First-principles data

According to GGA-PBEsol, neutral copper on the nickel site in Hf-Ni-Cu-In compound HfNiCuIn (P-3m1, #164) (32-atom cell) has a near-Fermi-level density of states (DOS, window half-width ≈ 0.4 eV) of 0.509 states/eV per atom.
According to r²SCAN+rVV10, Mo substituting for V (site 3 of 3) in V3WAl2C2 (P3m1) (1 in 12) has a near-Fermi-level density of states (DOS, window half-width ≈ 0.4 eV) of 0.550 states/eV per atom.
At the GGA-PBEsol level, cobalt niobium sulfide (CoNb3S6) (P6322, #182) shows a near-Fermi-level density of states (DOS, window half-width ≈ 0.4 eV) of 0.505 states/eV per atom.
According to HSE06 hybrid DFT, N substituting for O (4-fold site) in Ti3O4 (I4/mmm) (1 in 20) (remark: doubtful: the cells may differ in a second way, such as a distortion that only some of them made, so their differences needn't come from the stated change) has a near-Fermi-level density of states (DOS, window half-width ≈ 0.4 eV) of 0.208 states/eV per atom.
At the r²SCAN+SOC level, a neutral germanium vacancy defect in Ca2Zn2SiGe (P-6m2, #187) (24-atom cell) shows a near-Fermi-level density of states (DOS, window half-width ≈ 0.4 eV) of 0.330 states/eV per atom.
At the HISS level, niobium tantalum cobalt silicide (Nb3TaCo4Si4) (Pmm2, #25) shows a near-Fermi-level density of states (DOS, window half-width ≈ 0.4 eV) of 0.235 states/eV per atom, a spin polarization near the Fermi level of 22.34 % and a largest local magnetic moment (spin contribution) of 1.937 Bohr magnetons.
According to GGA-PBEsol, the Ca-Mg-Pt-Al compound CaMgPt2Al2 (P-3m1, #164) (remark: doubtful) has a near-Fermi-level density of states (DOS, window half-width ≈ 0.4 eV) of 0.371 states/eV per atom.
At the GGA-PBEsol level, a ruthenium atom occupying a rhenium lattice site in potassium rhenium bromide (KReBr6) (R-3, #148) (1 in 4) (remark: doubtful) shows a near-Fermi-level density of states (DOS, window half-width ≈ 0.4 eV) of 0.637 states/eV per atom, a net spin magnetisation per cell of 5.411 Bohr magnetons and a largest local magnetic moment (spin contribution) of 1.366 Bohr magnetons.
At the rSCAN level, La8As5P (I-4) shows a near-Fermi-level density of states (DOS, window half-width ≈ 0.4 eV) of 0.842 states/eV per atom.
According to DFT-LDA, tin germanide (SnGe11) (C222, #21) has a near-Fermi-level density of states (DOS, window half-width ≈ 0.4 eV) of 0.041 states/eV per atom.
According to vdW-DF, CrB-type NiB has a near-Fermi-level density of states (DOS, window half-width ≈ 0.4 eV) of 0.321 states/eV per atom.
At the mBEEF level, P substituting for Te (next to 6 Te) in PbTe3 (P4/nmm) (1 in 24) (remark: doubtful) shows a near-Fermi-level density of states (DOS, window half-width ≈ 0.4 eV) of 0.404 states/eV per atom.
At the r2SCAN meta-GGA level, La2FeIr4Ge3 (P-4m2) (remark: not the ground state) shows a near-Fermi-level density of states (DOS, window half-width ≈ 0.4 eV) of 0.591 states/eV per atom, a spin polarization near the Fermi level of -22.90 % and a largest local magnetic moment (spin contribution) of 3.047 Bohr magnetons.
According to MS-B86bl, a neutral antimony vacancy defect (5-fold site) in strontium rhodium bismuth antimonide (Sr2Rh4BiSb3) (C222, #21) (30-atom cell) has a near-Fermi-level density of states (DOS, window half-width ≈ 0.4 eV) of 0.591 states/eV per atom.
At the SCAN+rVV10 level, the Ni-Cu-Al compound NiCuAl3 (P3m1, #156) shows a near-Fermi-level density of states (DOS, window half-width ≈ 0.4 eV) of 0.196 states/eV per atom.
At the SOGGA level, a cadmium atom occupying a magnesium lattice site in Mg-Rh-Al compound Mg2Rh2Al (P4/mbm, #127) (1 in 12) shows a near-Fermi-level density of states (DOS, window half-width ≈ 0.4 eV) of 0.272 states/eV per atom.
According to r2SCAN meta-GGA, a neutral palladium vacancy defect in PdHF6 (C2/m, #12) (32-atom cell) has a near-Fermi-level density of states (DOS, window half-width ≈ 0.4 eV) of 0.872 states/eV per atom.
According to GAM, the V-Mn-Ru-Zn compound VMnRuZn (F-43m, #216) (remark: doubtful) has a near-Fermi-level density of states (DOS, window half-width ≈ 0.4 eV) of 0.693 states/eV per atom, a spin polarization near the Fermi level of -49.70 % and a largest local magnetic moment (spin contribution) of 3.010 Bohr magnetons.
At the r²SCAN+rVV10 level, a nickel atom occupying a copper lattice site (next to 8 Al and 3 Co) in Ir-Co-Cu-Al compound IrCoCu2Al6 (P3m1, #156) (12.5% Ni) shows a near-Fermi-level density of states (DOS, window half-width ≈ 0.4 eV) of 0.288 states/eV per atom.
At the GGA-PBEsol level, neutral zinc on the lanthanum site (site 1 of 2) in La-Ag-Zn compound La3Ag3Zn8 (C2/m, #12) (28-atom cell) shows a near-Fermi-level density of states (DOS, window half-width ≈ 0.4 eV) of 0.501 states/eV per atom.
At the r²SCAN+rVV10 level, Mn5Si3-type Zr5Si3 (P63/mcm) shows a near-Fermi-level density of states (DOS, window half-width ≈ 0.4 eV) of 0.481 states/eV per atom.
At the r²SCAN+SOC level, a silver atom occupying a magnesium lattice site in Mg-Rh compound Mg2Rh (I4/mcm, #140) (1 in 16) shows a near-Fermi-level density of states (DOS, window half-width ≈ 0.4 eV) of 0.422 states/eV per atom.
At the HSE12 level, Sr2Pt3InGe4 (P-4m2) shows a near-Fermi-level density of states (DOS, window half-width ≈ 0.4 eV) of 0.313 states/eV per atom.
At the r²SCAN+SOC level, the Pt-Pd-Bi compound PtPd9Bi2 (P4/mmm, #123) shows a near-Fermi-level density of states (DOS, window half-width ≈ 0.4 eV) of 0.865 states/eV per atom.
At the v2-sregTM level, V5RuSi2 (P-4m2) shows a near-Fermi-level density of states (DOS, window half-width ≈ 0.4 eV) of 0.594 states/eV per atom.
At the GGA-PBEsol level, a lead atom occupying a scandium lattice site in rock-salt ScN (1 in 16) shows a near-Fermi-level density of states (DOS, window half-width ≈ 0.4 eV) of 0.119 states/eV per atom.
According to rev-vdW-DF2, zirconium niobium aluminum carbide (ZrNbAlC) (P63mc, #186) has a near-Fermi-level density of states (DOS, window half-width ≈ 0.4 eV) of 0.357 states/eV per atom.
At the r²SCAN+SOC level, a silver atom occupying a gold lattice site in Co-Au-Sn compound CoAuSn6 (R-3, #148) (1 in 4) shows a near-Fermi-level density of states (DOS, window half-width ≈ 0.4 eV) of 0.487 states/eV per atom.
According to vdW-DF2, neutral argon at an interstitial site in chromium gallium selenide (Cr2GaSe4) (Fd-3m, #227) (28-atom cell) has a near-Fermi-level density of states (DOS, window half-width ≈ 0.4 eV) of 0.298 states/eV per atom, a spin polarization near the Fermi level of 9.01 %, a net spin magnetisation per cell of 24.36 Bohr magnetons and a largest local magnetic moment (spin contribution) of 3.024 Bohr magnetons.
At the rMS-RPBEl level, a neutral indium vacancy defect (next to 4 Pt) in Ba-Pt-In compound BaPtIn3 (P4/nmm, #129) (30-atom cell) shows a near-Fermi-level density of states (DOS, window half-width ≈ 0.4 eV) of 0.478 states/eV per atom.
At the DFT-LDA level, a tin atom occupying an antimony lattice site in Cu3SbSe4 (P-43m, #215) (1 in 4) shows a near-Fermi-level density of states (DOS, window half-width ≈ 0.4 eV) of 0.467 states/eV per atom.
According to HSE06 hybrid DFT, the Cu-Zn-In-Sn compound Cu10Zn8InSn (I4/mmm, #139) has a near-Fermi-level density of states (DOS, window half-width ≈ 0.4 eV) of 0.185 states/eV per atom.